Calculated properties

Compound	Space group	Case	Functional	Remark	Result
Ti<sub>2</sub>N (dititanium nitride)	P4<sub>2</sub>/mnm	Cu atom occupying a N lattice site (CuN), element-rich limits at μ<sub>i</sub> = μ<sub>i</sub>(pure element) or where a vacancy formation energy reaches zero, other compounds neglected	PBEsol on r2SCAN geometries	not checked against measurements	dissolution energy of Cu from bulk Cu (Ti-rich) 2.99 eV; dissolution energy of Cu from bulk Cu (N-rich) 7.40 eV
an extra Zn atom in hydrogenated amorphous silicon carbonitride (SiCN:H) with 21% H	-	charge +2, Fermi level at mid-gap, mean over cells' lowest sites	PBEsol on r2SCAN geometries	not checked against measurements; the glass is a bond-switching model; the guest binds to a flaw of the glass in some cells; the glass settled further in some cells	E<sub>sol</sub> (ref. bulk Zn) 1.70 eV; solution energy (atomic Zn reference) 0.12 eV
RhSi (rhodium monosilicide)	Pnma	N interstitial (N<sub>i</sub>), energetically preferred site, N with 3 Si and 1 Rh neighbors, NH<sub>3</sub> as the N source, H<sub>2</sub> released	r2SCAN	not checked against measurements	dissolution energy neglecting zero-point vibrations 3.05 eV; ZPE-corrected solution energy 2.65 eV
AuAl<sub>2</sub> (gold dialuminide)	Fm-3m	C interstitial (C<sub>i</sub>), C in its ground-state site, adjacent to 4 Al and 1 Au, diamond as the carbon reference state	RPBE on rescaled r2SCAN geometries	not checked against measurements	dissolution energy neglecting zero-point vibrations 3.09 eV
NiSi	Pnma	N trapped at a vacancy of Ni, N next to 3 Si and 1 Ni, including the vacancy's formation, N taken from N2 gas, removed Ni referred to the pure element	RPBE on rescaled r2SCAN geometries	not checked against measurements	dissolution energy neglecting zero-point vibrations 2.35 eV; zero-point-corrected dissolution energy (zero-point term from r²SCAN) 2.39 eV
added Ru atom in a-MgSiO<sub>3</sub>	-	-1 charge state, Fermi level at the middle of the gap, averaged over supercells using the most stable site in each	r2SCAN	not checked against measurements; a learned potential made the glass	E<sub>sol</sub> (ref. bulk Ru) 4.66 eV; solution energy (atomic Ru reference) -1.61 eV
an extra Pb atom in amorphous Al2O3	-	charge +1, Fermi level at mid-gap, mean over cells' lowest sites	r2SCAN	not checked against measurements; a learned potential made the glass; the glass settled further in some cells	E<sub>sol</sub> (ref. bulk Pb) 2.62 eV; solution energy (atomic Pb reference) -0.19 eV
Ni<sub>3</sub>Al (trinickel aluminide)	Pm-3m	B at a vacancy trap on the Al sublattice, B with 8 Ni neighbors, incl. vacancy formation, μ_B from α-B, μ_Al from elemental Al	r2SCAN	not checked against measurements; run without spin, though r2SCAN would give the crystal moments	dissolution energy neglecting zero-point vibrations 2.50 eV
an extra Zn atom in amorphous Si4O5N2	-	charge +2, Fermi level at mid-gap, mean over cells' lowest sites	HSE06 on r2SCAN geometries	not checked against measurements; a learned potential made the glass	solution energy (atomic Zn reference) 0.82 eV
TaSi<sub>2</sub> (tantalum disilicide)	P6<sub>2</sub>22	W atom occupying a Si lattice site (WSi), element-rich limits at μ<sub>i</sub> = μ<sub>i</sub>(pure element) or where a vacancy formation energy reaches zero, other compounds neglected	RPBE on r2SCAN geometries	not checked against measurements	dissolution energy of W from bulk W (Ta-rich) 1.77 eV; dissolution energy of W from bulk W (Si-rich) 2.44 eV
added Ru atom in a-W<sub>4</sub>N	-	largest-void insertion with ionic relaxation, mean of the per-site values	RPBE on r2SCAN geometries	not checked against measurements; a learned potential made the glass	E<sub>sol</sub> (ref. bulk Ru) 1.02 eV
NiAl (nickel monoaluminide)	Pm-3m	Au atom occupying an Al lattice site (AuAl)	PBEsol on r2SCAN geometries	not checked against measurements	solution energy of Au relative to bulk Au and bulk Al 1.28 eV
RuAl (ruthenium monoaluminide)	Pm-3m	S interstitial (S<sub>i</sub>), lowest-energy site, S coordinated by 2 Al and 4 Ru, relative to gas-phase S<sub>2</sub>	r2SCAN	not checked against measurements	dissolution energy neglecting zero-point vibrations 2.19 eV; ZPE-corrected solution energy 2.25 eV
interstitial Na solute atom in hydrogenated amorphous silicon carbonitride SiCN:H (39% H)	-	charge 0 e, most stable site in each amorphous cell, cell-averaged	r2SCAN	not checked against measurements; the glass is a bond-switching model; charge or spin leaves the guest in some cells; the glass settled further in some cells	E<sub>sol</sub> (ref. bulk Na) 0.47 eV; solution energy (atomic Na reference) -0.60 eV
excess Mo atom in a SiC:H dielectric with 42% H	-	charge 0 e, most stable site in each amorphous cell, cell-averaged	r2SCAN	not checked against measurements; the glass is a bond-switching model	E<sub>sol</sub> (ref. bulk Mo) 2.58 eV; solution energy (atomic Mo reference) -3.03 eV
OSG network (SiCOH) of composition Si<sub>22</sub>C<sub>22</sub>O<sub>33</sub>H<sub>66</sub> with as many CH3 groups as silicon atoms	-	one HCl molecule, min.-energy site, 1 cell, d(center–nearest atom) = 2.51 Å in pristine glass, min. contact d(H···O) = 1.82 Å	r2SCAN+rVV10	not checked against measurements; the glass is a bond-switching model	incorporation energy E<sub>inc</sub> (free-gas reference, negative means bound) -0.42 eV; change in zero-point energy on dissolution 0.06 eV
added Na atom in a-Zr<sub>2</sub>Al<sub>2</sub>O<sub>7</sub>	-	+1 charge state, Fermi level at the middle of the gap, averaged over supercells using the most stable site in each	r2SCAN+rVV10 on r2SCAN geometries	not checked against measurements; a learned potential made the glass	E<sub>sol</sub> (ref. bulk Na) -1.51 eV; solution energy (atomic Na reference) -2.64 eV
P-doped amorphous SiO2 (PSG) with eight Si atoms for every P atom (simulation cell Si<sub>32</sub>P<sub>4</sub>O<sub>74</sub>)	-	one Ar atom, min.-energy site, 1 cell, d(center–nearest atom) = 3.26 Å in pristine glass, min. contact d(Ar···O) = 3.27 Å	PBE0-D3(BJ) on r2SCAN+rVV10 geometries	not checked against measurements; the glass is a bond-switching model	incorporation energy E<sub>inc</sub> (free-gas reference, negative means bound) -0.25 eV
CoSi<sub>2</sub> (cobalt disilicide)	Fm-3m	Ag interstitial (Ag<sub>i</sub>)	r2SCAN	not checked against measurements; it pushes an atom of Co off its site	dissolution energy of Ag, referenced to bulk Ag 2.37 eV
added Rh atom in a-Al<sub>2</sub>O<sub>3</sub>	-	charge 0 e, most stable site in each amorphous cell, cell-averaged	DD-PBE0 on r2SCAN geometries	not checked against measurements; a learned potential made the glass	solution energy (atomic Rh reference) -1.37 eV
interstitial K in organosilicate glass (SiCOH) with a methyl-to-Si ratio of 1	-	+1 charge state, Fermi level at the middle of the gap, averaged over supercells using the most stable site in each	HSE06 on r2SCAN geometries	not checked against measurements; the glass is a bond-switching model	solution energy (atomic K reference) -2.21 eV
Mo (molybdenum)	Im-3m	O interstitial (O<sub>i</sub>), ground-state configuration, O adjacent to 6 Mo, O<sub>2</sub> gas as the O reservoir	PBEsol on rescaled r2SCAN geometries	the same calculation in r2SCAN missed its lab check on heats of solution	dissolution energy neglecting zero-point vibrations -0.25 eV; zero-point-corrected dissolution energy (zero-point term from r²SCAN) -0.24 eV
Al3Sc	Pm-3m	Cr on Al's site, rich limits set by the pure elements or spontaneous vacancies, ignoring other compounds	PBEsol on r2SCAN geometries	not checked against measurements	dissolution energy of Cr from bulk Cr (Al-rich) 1.25 eV; dissolution energy of Cr from bulk Cr (Sc-rich) 0.62 eV
MoSi<sub>2</sub> (moly disilicide)	I4/mmm	Ge interstitial (Ge<sub>i</sub>)	PBEsol on r2SCAN geometries	not checked against measurements; may not be converged with the cell's size; a lower, disordered structure isn't counted; it pushes an atom of Si off its site	dissolution energy of Ge, referenced to bulk Ge 5.86 eV
Nb	Im-3m	interstitial N, most stable site, N next to 6 Nb, N taken from N2 gas	PBEsol on rescaled r2SCAN geometries	the same calculation in r2SCAN missed its lab check on heats of solution	dissolution energy neglecting zero-point vibrations -2.76 eV; zero-point-corrected dissolution energy (zero-point term from r²SCAN) -2.74 eV
amorphous carbon-doped silicon oxide (SiCOH) with a methyl/Si molar ratio of one third (represented by Si<sub>30</sub>C<sub>10</sub>O<sub>55</sub>H<sub>30</sub>)	-	one CO2 molecule, min.-energy site, 1 cell, d(center–nearest atom) = 2.32 Å in pristine glass, min. contact d(O···H) = 2.48 Å	r2SCAN on r2SCAN+rVV10 geometries	not checked against measurements; the glass is a bond-switching model	incorporation energy E<sub>inc</sub> (free-gas reference, negative means bound) -0.16 eV
W (wolfram)	Im-3m	substitutional Cu (CuW)	PBEsol on r2SCAN geometries	not checked against measurements	dissolution energy of Cu, referenced to bulk Cu 1.43 eV
CuAl<sub>2</sub> (copper dialuminide)	I4/mcm	Fe atom occupying an Al lattice site (FeAl), element-rich limits at μ<sub>i</sub> = μ<sub>i</sub>(pure element) or where a vacancy formation energy reaches zero, other compounds neglected	r2SCAN	not checked against measurements	dissolution energy of Fe from bulk Fe (Cu-rich) 0.53 eV; dissolution energy of Fe from bulk Fe (Al-rich) 0.77 eV
interstitial Cu in OH-containing a-SiO<sub>2</sub> at one OH group per six Si	-	-1 charge state, Fermi level at the middle of the gap, averaged over supercells using the most stable site in each	r2SCAN+rVV10 on r2SCAN geometries	not checked against measurements; the glass is a bond-switching model	E<sub>sol</sub> (ref. bulk Cu) 3.27 eV; solution energy (atomic Cu reference) -0.86 eV
Ni<sub>2</sub>Si (dinickel silicide)	Pnma	F interstitial (F<sub>i</sub>), lowest-energy site, F coordinated by 1 Si and 3 Ni, relative to gas-phase F<sub>2</sub>	r2SCAN+rVV10 on rescaled r2SCAN geometries	not checked against measurements	dissolution energy neglecting zero-point vibrations 1.03 eV; zero-point-corrected dissolution energy (zero-point term from r²SCAN) 1.06 eV
TiSi2	Fddd	In on Si's site, rich limits set by the pure elements or spontaneous vacancies, ignoring other compounds	PBEsol on r2SCAN geometries	not checked against measurements	dissolution energy of In from bulk In (Ti-rich) 0.96 eV; dissolution energy of In from bulk In (Si-rich) 1.96 eV
added Ru atom in a-TiO<sub>2</sub>	-	+3 charge state, Fermi level at the middle of the gap, averaged over supercells using the most stable site in each	PBEsol on r2SCAN geometries	not checked against measurements; a learned potential made the glass	E<sub>sol</sub> (ref. bulk Ru) -0.01 eV; solution energy (atomic Ru reference) -7.78 eV